Simulation summary

HSE06 + transition-state theory with a kT/h prefactor run on oxygen monovacancy in the near-interface region of nitrogen-incorporated SiO2 on the 4H-SiC polar faces, 2.1 Å into the amorphous SiO2 from interface 1, the Si face, (0001), of 4H-SiC against nitrided SiO2, total charge +1, reaction: Si-H-Si → Si-Si + H on a nearby anion (remark: one path at one site in one model; not checked against measurements) finished: log10 of the zero-point-corrected forward rate per second (at 125 °C) = -20.0, log10 of the zero-point-corrected forward rate per second (at 400 °C) = -6.3, log10 of the zero-point-corrected reverse rate per second (at 125 °C) = -1.1, log10 of the zero-point-corrected reverse rate per second (at 400 °C) = 4.8
r²SCAN + transition-state theory with a kT/h prefactor run on a Ga dangling bond (backed by three N) near the interface of SiO2 on the polar faces of GaN, 0.7 Å into the GaN from interface 1, the Ga face, (0001), of GaN against SiO2, total charge 0, reaction: among the atoms of Ga-H + H′2, a step that breaks Ga-O, Ga-H and H-H and forms Ga-H and H-H (remark: one path at one site in one model; a more direct path may be much lower; not checked against measurements) finished: log10 of the zero-point-corrected forward rate per second (at 125 °C) = 2.1, log10 of the zero-point-corrected forward rate per second (at 400 °C) = 6.7
HSE06 + transition-state theory with a kT/h prefactor run on Si dangling bond back-bonded to three Si atoms near the HfO2/Si(001) interface, 0.7 Å into the Si from interface 2, the lower (001) face of Si against HfO2, total charge 0, reaction: Si-Cl + H2O → Si-OH + HCl (remark: one path at one site in one model; an end point may not be fully relaxed; not checked against measurements) finished: log10 of the zero-point-corrected forward rate per second (at 125 °C) = 1.5, log10 of the zero-point-corrected forward rate per second (at 400 °C) = 6.4
HISS + transition-state theory with a kT/h prefactor run on O DB back-bonded to one Si near SiO2/Si(001), structure model 3, 5.3 Å into the amorphous SiO2 from interface 1, total charge 0, reaction: O-H → bare O + H on a nearby anion (remark: one path at one site in one model; not checked against measurements) finished: log10 of the zero-point-corrected forward rate per second (at 125 °C) = -25.0, log10 of the zero-point-corrected forward rate per second (at 400 °C) = -9.3, log10 of the zero-point-corrected reverse rate per second (at 125 °C) = 7.5, log10 of the zero-point-corrected reverse rate per second (at 400 °C) = 9.9
HSE06 + transition-state theory with a kT/h prefactor run on O vacancy near the interface of Al-doped HfO2/SiO2 on Si(001), 0.2 Å into the amorphous HfO2 from interface 3, the second interface of SiO2 with HfO2, total charge +1, reaction: H in the O vacancy → the vacancy + H on a nearby anion (remark: one path at one site in one model; an end point may not be fully relaxed; more than one step, with one saddle converged; not checked against measurements) finished: log10 of the zero-point-corrected forward rate per second (at 125 °C) = -12.5, log10 of the zero-point-corrected forward rate per second (at 400 °C) = -1.9
r²SCAN+rVV10 + transition-state theory with a kT/h prefactor run on a Ge dangling bond (backed by three Si) near the interface of SiO2 on relaxed Si0.75Ge0.25(001), 0.5 Å into the Si0.75Ge0.25 from interface 2, total charge 0, reaction: Ge• + HCl → Ge-Cl + H (remark: one path at one site in one model; the released atom ends up bonded, not free; not checked against measurements) finished: log10 of the zero-point-corrected forward rate per second (at 125 °C) = 2.9, log10 of the zero-point-corrected forward rate per second (at 400 °C) = 7.2, log10 of the zero-point-corrected reverse rate per second (at 125 °C) = 3.7, log10 of the zero-point-corrected reverse rate per second (at 400 °C) = 7.7
HSE06 + transition-state theory with a kT/h prefactor run on O3≡Ge• dangling bond near the GeO2/Ge(001) interface, 3.7 Å into the amorphous GeO2 from interface 2, total charge 0, reaction: Ge-H + NH3 → Ge-NH2 + H2 (remark: one path at one site in one model; the bonds that change differ from those named; not checked against measurements) finished: log10 of the zero-point-corrected forward rate per second (at 125 °C) = -2.2, log10 of the zero-point-corrected forward rate per second (at 400 °C) = 4.2